At the r2SCAN level, ZnP3O9 [#9] (remark: metallic, and in good metals electrons carry most of the heat) shows a Pugh ratio (K/G) of 1.40, a longitudinal sound velocity of 5.05 km s⁻¹, a v_t of 3.05 km s⁻¹, a Debye-averaged speed of sound of 3.38 km s⁻¹, a Debye temperature of 434 K and a κ_L,min of 1.2 W/m-K.

At the r2SCAN + spin-orbit coupling level, CrTiVS4 [#8] shows an anisotropy constant K of 0.033 MJ/m³ and an E_MCA of 0.0081 meV per magnetic atom.

According to r2SCAN, Mg2InN [P63/mmc] has a principal EFG component V_zz at the Mg site of 1.45 ×10²¹ V/m², an asymmetry parameter of the electric field gradient at Mg of 0.00, an unsigned quadrupole coupling constant (QCC) of Mg of 7.00 MHz, a max. NQR freq. (Mg) of 2.10 MHz, a principal EFG component V_zz at the In site of -8.18 ×10²¹ V/m² and an asymmetry parameter of the electric field gradient at In of 0.00.

At the r2SCAN level, Ba4PuNb3O12 [Im-3m] shows a magnetic moment per atom of 0.34 Bohr magnetons per atom.

According to r2SCAN, BaNi4Sb12 [#204] has a g(E_F) of 0.67 per eV per atom.

At the r2SCAN level, Ca2PdAl12 [#125] shows a CIELAB lightness of 83, a color coordinate a* of -1, a yellowness (b*) of -4 and a chroma in the CIE L*a*b* colour space of 4.

At the r2SCAN level, VFeGaC [#164] shows a principal EFG component V_zz at the V site of 1.15 ×10²¹ V/m², an asymmetry parameter of the electric field gradient at V of 0.04, an unsigned quadrupole coupling constant (QCC) of V of 1.44 MHz, a max. NQR freq. (V) of 0.309 MHz, a principal EFG component V_zz at the Fe site of -2.90 ×10²¹ V/m² and an asymmetry parameter of the electric field gradient at Fe of 0.63.

According to HSE06, CoFe5(PO4)6 [R3] has a computed minimum vertical gap between the valence and conduction bands of 2.99 eV.

According to r2SCAN, MnPd8Ga2 [#12] has an unsigned quadrupole coupling constant (QCC) of Ga of 14.5 MHz and a max. NQR freq. (Ga) of 7.89 MHz.

At the r2SCAN+rVV10 level, Ca4Te3I2 [#12] shows a m*_DOS (electrons) of 0.65 m_0, an effective density of states at the conduction band edge at 300 K of 1.3e+19 cm⁻³, an energy offset of the second conduction band from the first of 0.84 eV, a hole effective mass of 1.1 m_0, a m_dh* of 1.8 m_0 and an effective DOS N_v (T = 300 K) of 5.9e+19 cm⁻³.

At the r2SCAN level, Sr2LaAg2 [#127] shows an optical absorption per unit volume of a small spherical particle in water between 400 and 700 nm of 33 μm²/μm³ and an optical absorption per unit volume of a small spherical particle in water between 700 and 1350 nm of 7.2 μm²/μm³.

At the r2SCAN level, ThCr2Si2-type PrCo2Si2 (remark: 4f moments left out) shows a d ln M/d ln V of 3.79 and a modulus of hydrostatic compression of 122 GPa.

According to r2SCAN, CrRu5Al4 [#123] has an elastic modulus c11 of 364 GPa, an elastic modulus c12 of 158 GPa, an elastic modulus c13 of 156 GPa, an elastic modulus c33 of 358 GPa, an elastic modulus c44 of 141 GPa and an elastic modulus c66 of 144 GPa.

At the r2SCAN+rVV10 shifted to the HSE06 gap level, TaP4S4Cl5 [#2] shows a principal refractive index at 589 nm (28° from b) of 2.35, a n(589 nm) nearly ⊥ bc of 2.39 and a principal index of refraction at λ = 589 nm with vibration direction 16° from c of 2.40.

According to r2SCAN, Y2CuGe2O8 [#8] has a Pugh ratio (K/G) of 2.93, a longitudinal sound velocity of 5.28 km s⁻¹, a v_t of 2.56 km s⁻¹, a Debye-averaged speed of sound of 2.87 km s⁻¹, a Debye temperature of 375 K and a κ_L,min of 1.1 W/m-K.

According to r2SCAN, PdAu [#10] has an interband contribution to ε_2 at 3 eV of 11 and an interband contribution to ε_2 at 5 eV of 5.1.

According to r2SCAN, Pd2PtSn4 [#166] has a ΔH_f of -0.45 eV atom⁻¹.

At the r2SCAN+rVV10 level, Ba3LuSb3 [#15] shows a convex hull distance ΔE_hull of 0.0 meV/atom, an atomisation energy per atom of 4.10 eV atom⁻¹, a crystallographic density D_x of 5.97 g/cm^3 and a spin-orbit-corrected formation energy per atom of -1.295 eV atom⁻¹.

According to r2SCAN, CaBiUO2 [#107] has a principal EFG component V_zz at the Ca site of 0.62 ×10²¹ V/m², an asymmetry parameter of the electric field gradient at Ca of 0.05, an unsigned quadrupole coupling constant (QCC) of Ca of 0.616 MHz, a max. NQR freq. (Ca) of 0.132 MHz, a principal EFG component V_zz at the Bi site of -77.5 ×10²¹ V/m² and an asymmetry parameter of the electric field gradient at Bi of 0.01.

According to r2SCAN+rVV10, Sr2Sb2O2Te3 [#12] has an elastic modulus c44 of 20.5 GPa, an elastic modulus c55 of 30.1 GPa, an elastic modulus c66 of 11.8 GPa, an elastic modulus c15 of 5.5 GPa, an elastic modulus c25 of 6.1 GPa and an elastic modulus c35 of 7.1 GPa.

At the r2SCAN level, BaIn6Sn2 [#123] shows a ⟨V_Bader⟩(Ba) of 30.2 Å3, a ⟨V_Bader⟩(In) of 27.6 Å3 and a ⟨V_Bader⟩(Sn) of 35.1 Å3.

According to r2SCAN, Y3MgGa [#63] has a magnetic moment per atom of 0.00 Bohr magnetons per atom.

According to r2SCAN, Sc2CoNi [P4/mmm] has a number of electrons in occupied 3d states per Sc atom of 2.0, a band center ε_3d − E_F of occupied Sc states of -2.01 eV, a number of electrons in occupied 3d states per Co atom of 7.9, a band center ε_3d − E_F of occupied Co states of -1.94 eV, a number of electrons in occupied 3d states per Ni atom of 8.9 and a band center ε_3d − E_F of occupied Ni states of -2.11 eV.

According to r2SCAN + spin-orbit coupling, C13H15N3O2 [#11] has a spin-orbit-induced spin splitting in the valence band of 0.00 meV, a valence-band spin-splitting coefficient α of 0.00 eV Å, a conduction-band spin splitting Δ_c of 0.00 meV and a spin-splitting coefficient α for conduction electrons of 0.00 eV Å.